crystal; space group; case; theory; result
Ta3Ti2CN4; P-6m2; lattice parameters set to Ta3V2CN4 values; vdW-DF2; "density of states within about 0.2 eV of the Fermi energy 0.509 states/eV per atom; maximum atom-resolved spin moment 0.001 Bohr magnetons"
BaCdAg2Zn; F222; -; WC; density of states within about 0.2 eV of the Fermi energy 0.493 states/eV per atom
Zr3IrAu2Zn3; P-62m; lattice parameters set to Zr3IrNi2Zn3 values; PBEsol; density of states within about 0.2 eV of the Fermi energy 0.701 states/eV per atom
AgTeF6; Fm-3m; -; HISS; density of states within about 0.2 eV of the Fermi energy 0.235 states/eV per atom
MoPdGe; P-62m; lattice parameters set to TiPdGe values; LDA; density of states within about 0.2 eV of the Fermi energy 0.909 states/eV per atom
TaW3Mo4; Pmmm; on the lattice of TaNb3Mo4; rSCAN; density of states within about 0.2 eV of the Fermi energy 0.500 states/eV per atom
Mg3Ca; P63/mmc; on the lattice of Mg3Y; vdW-DF-cx; density of states within about 0.2 eV of the Fermi energy 0.625 states/eV per atom
TaMoIr2; I-4m2; on the lattice of TaFeIr2; r2SCAN+rVV10; "density of states within about 0.2 eV of the Fermi energy 0.763 states/eV per atom; avg. Fermi velocity vF 4.277 10⁵ m/s"